Q: What does PBEsol+DMFT give for the (110) surface of Ta3Ni2 (I4/mmm) (4.5 Å film)?
A: The largest lasting moment of a d shell in the paramagnet is 0.055 μB, the largest instantaneous moment of a d shell is 1.034 μB and the mass enhancement of the quasiparticles is 1.079.

Q: What does PBEsol+DMFT give for manganese incorporated on the scandium sublattice (MnSc) in Sc₂CdSe₄ (I4₁/amd) (1 of 8 replaced)?
A: The largest lasting moment of a d shell in the paramagnet is 4.195 μB and the largest instantaneous moment of a d shell is 4.293 μB.

Q: What does PBEsol+DMFT give for Re substituting for Fe in Be4FeSi (F-43m) (25% Re)?
A: The largest lasting moment of a d shell in the paramagnet is 0.136 μB and the largest instantaneous moment of a d shell is 1.581 μB.

Task: estimate the PBEsol+DMFT result for a (100)-oriented IrRh₂Co₄ surface (C2/m) (thickness t = 8.5 Å).
Answer: largest lasting moment of a d shell in the paramagnet 1.268 μB, largest instantaneous moment of a d shell 1.786 μB and mass enhancement of the quasiparticles 2.436

Q: What does PBEsol+DMFT give for γ2-Mn₅Al₈ (R3m)?
A: The largest lasting moment of a d shell in the paramagnet is 2.315 μB and the largest instantaneous moment of a d shell is 2.855 μB.

Q: What does PBEsol+DMFT give for a (010)-oriented Fe₅Si surface (Cmmm) (thickness t = 5.9 Å)?
A: The largest lasting moment of a d shell in the paramagnet is 2.156 μB and the largest instantaneous moment of a d shell is 2.527 μB.

Task: estimate the PBEsol+DMFT result for cubic perovskite BaMoO₃.
Answer: largest lasting moment of a d shell in the paramagnet 0.618 μB and largest instantaneous moment of a d shell 1.808 μB

Task: estimate the PBEsol+DMFT result for Cu₃FeS₄ (I4̄2m).
Answer: largest lasting moment of a d shell in the paramagnet 2.573 μB and largest instantaneous moment of a d shell 2.900 μB

Q: What does PBEsol+DMFT give for Ta2RuRhCo2Al2 (P-4m2)?
A: The largest lasting moment of a d shell in the paramagnet is 0.691 μB, the largest instantaneous moment of a d shell is 1.513 μB and the mass enhancement of the quasiparticles is 1.947.

Q: What does PBEsol+DMFT give for Fe₂Si (P3̄m1)?
A: The largest lasting moment of a d shell in the paramagnet is 2.295 μB and the largest instantaneous moment of a d shell is 2.569 μB.

Q: What does PBEsol+DMFT give for PtNi₃Al₆ (P3m1)?
A: The largest lasting moment of a d shell in the paramagnet is 0.019 μB, the largest instantaneous moment of a d shell is 0.948 μB and the mass enhancement of the quasiparticles is 1.082.

Task: estimate the PBEsol+DMFT result for HfCr6P4 (P-6m2).
Answer: largest lasting moment of a d shell in the paramagnet 0.749 μB and largest instantaneous moment of a d shell 2.091 μB

Q: What does PBEsol+DMFT give for cadmium incorporated on the copper sublattice (CdCu) in Cu₂InFeSe₄ (I4̄2m) (1 of 8 replaced)?
A: The largest lasting moment of a d shell in the paramagnet is 3.231 μB and the largest instantaneous moment of a d shell is 3.320 μB.

Task: estimate the PBEsol+DMFT result for Cs2FeF4 (I4/mmm).
Answer: largest lasting moment of a d shell in the paramagnet 3.921 μB and largest instantaneous moment of a d shell 3.930 μB

Q: What does PBEsol+DMFT give for aluminum incorporated on the iron sublattice (AlFe) in Heusler FeCo₂Ge (1 of 8 replaced)?
A: The largest lasting moment of a d shell in the paramagnet is 2.563 μB and the largest instantaneous moment of a d shell is 2.752 μB.

Q: What does PBEsol+DMFT give for NaNiO₂ (Pmmn)?
A: The largest lasting moment of a d shell in the paramagnet is 0.988 μB and the largest instantaneous moment of a d shell is 1.326 μB.

Q: What does PBEsol+DMFT give for a (110)-oriented Ti₃AlO surface (Cmcm) (thickness t = 5.8 Å)?
A: The largest lasting moment of a d shell in the paramagnet is 0.409 μB, the largest instantaneous moment of a d shell is 1.663 μB and the mass enhancement of the quasiparticles is 1.330.

Task: estimate the PBEsol+DMFT result for a film, in (0001) orientation, of Co₂Si₃ (t ≈ 9 Å, outermost Si atoms replaced with Al).
Answer: largest lasting moment of a d shell in the paramagnet 0.062 μB, largest instantaneous moment of a d shell 1.305 μB and mass enhancement of the quasiparticles 1.168

Task: estimate the PBEsol+DMFT result for MnAu₂Al (P6₃/mmc).
Answer: largest lasting moment of a d shell in the paramagnet 3.909 μB and largest instantaneous moment of a d shell 3.989 μB

Q: What does PBEsol+DMFT give for La₄Ti₃O₁₂ (R3̄)?
A: The largest lasting moment of a d shell in the paramagnet is 0.011 μB and the largest instantaneous moment of a d shell is 1.181 μB.

Task: estimate the PBEsol+DMFT result for a neutral Mn-on-Ni antisite in Na2MnNiO4 (P2/m) (32-atom cell).
Answer: largest lasting moment of a d shell in the paramagnet 3.461 μB and largest instantaneous moment of a d shell 3.595 μB

Q: What does PBEsol+DMFT give for a (100) film of CaFe2SiP (about 8 Å thick, with Y for the outermost Ca) (remark: doubtful: the cells may differ in a second way, such as a distortion that only some of them made, so their differences needn't come from the stated change)?
A: The largest lasting moment of a d shell in the paramagnet is 0.910 μB, the largest instantaneous moment of a d shell is 1.856 μB and the mass enhancement of the quasiparticles is 1.846.

Task: estimate the PBEsol+DMFT result for silicon incorporated on the germanium sublattice (SiGe) (site 3 of 3) in ScMn₆Ge₆ (P6/mmm) (1 of 18 replaced).
Answer: largest lasting moment of a d shell in the paramagnet 1.843 μB and largest instantaneous moment of a d shell 2.575 μB

Task: estimate the PBEsol+DMFT result for TiGa6AlAs8 (P1) (far pair).
Answer: largest lasting moment of a d shell in the paramagnet 0.258 μB and largest instantaneous moment of a d shell 1.520 μB

Task: estimate the PBEsol+DMFT result for a neutral antimony antisite on the rhodium site (SbRh) (4-fold site) in La₂MnRh₃Sb₄ (P4̄m2) (30 atoms/cell).
Answer: largest lasting moment of a d shell in the paramagnet 3.428 μB and largest instantaneous moment of a d shell 3.582 μB

Task: estimate the PBEsol+DMFT result for Hf₆NiPd₅Ga₆ (P6̄) (close dopant pair).
Answer: largest lasting moment of a d shell in the paramagnet 0.029 μB and largest instantaneous moment of a d shell 1.058 μB

Task: estimate the PBEsol+DMFT result for the (101) surface of TaRh (P4/mmm) (4.6 Å film).
Answer: largest lasting moment of a d shell in the paramagnet 0.048 μB, largest instantaneous moment of a d shell 1.259 μB and mass enhancement of the quasiparticles 1.038

Task: estimate the PBEsol+DMFT result for MnGaSn (I4/mmm).
Answer: largest lasting moment of a d shell in the paramagnet 2.329 μB and largest instantaneous moment of a d shell 2.838 μB

Task: estimate the PBEsol+DMFT result for a neutral Ru-on-Ni antisite (next to 11 Ni and 1 Ru) in RuNi8 (I4/mmm) (27-atom cell).
Answer: largest lasting moment of a d shell in the paramagnet 0.443 μB and largest instantaneous moment of a d shell 1.592 μB

Q: What does PBEsol+DMFT give for Mg2Sc3MnS8 (R-3m)?
A: The largest lasting moment of a d shell in the paramagnet is 3.913 μB and the largest instantaneous moment of a d shell is 4.044 μB.

Task: estimate the PBEsol+DMFT result for the (110) surface of FeSi2 (P4/mmm) (5.7 Å film).
Answer: largest lasting moment of a d shell in the paramagnet 0.384 μB, largest instantaneous moment of a d shell 1.683 μB and mass enhancement of the quasiparticles 1.410

Task: estimate the PBEsol+DMFT result for a (001)-oriented Ti₂VC₂ surface (C2/m) (thickness t = 5.5 Å).
Answer: largest lasting moment of a d shell in the paramagnet 0.472 μB, largest instantaneous moment of a d shell 1.891 μB and mass enhancement of the quasiparticles 1.277